DFT results

At the DFT (r2SCAN) level, a neutral vacant Y site (Va(Y)) in Co₄YBaP₄ in P4/mmm (40-atom simulation cell) shows a spin polarisation near the Fermi level of 20.52 %, a net spin moment of the cell of 8.346 μB and a largest spin moment on one atom of 0.654 μB. At the DFT (r2SCAN) level, the neutral F self-interstitial (Fᵢ) in CaSr₃F₈ in I4/mmm (48-atom simulation cell) shows a net spin moment of the cell of 1 μB and a largest spin moment on one atom of 0.555 μB. According to BEEF-vdW, Ca on the La site (Ca(La)) in MnLaF₅ in C2/c (sublattice concentration 1/4) (remark: not the ground state) has a calculated widest gap near the Fermi level of 1.919 eV and a calculated gap between filled and empty levels of 0.000 eV. Experimentally, undoped In2O3 (cubic bixbyite, Ia-3) has an optical gap of 3.75 eV. According to r2SCAN+D3(BJ), Lu substituting for In (site 1 of 2) in bixbyite In2O3 in Ia-3 (1 in 16) has a calculated widest gap near the Fermi level of 1.836 eV and a calculated gap between filled and empty levels of 1.836 eV.